monoclinic InGa2BSb4 (Pm), +1% biaxial strain in the (001) plane by r²SCAN → atomic volume 27.9 Å³ per atom
ZrIrSi (Pnma) by PET-OMAD-S (machine-learned potential) → atomic volume 15.8 Å³ per atom
orthorhombic Ta2WCN2 (Amm2) by GGA-PBEsol → atomic volume 10.5 Å³ per atom
cubic RuCuAl2 (Fm-3m) by PET-OMAD-S (machine-learned potential) → atomic volume 12.9 Å³ per atom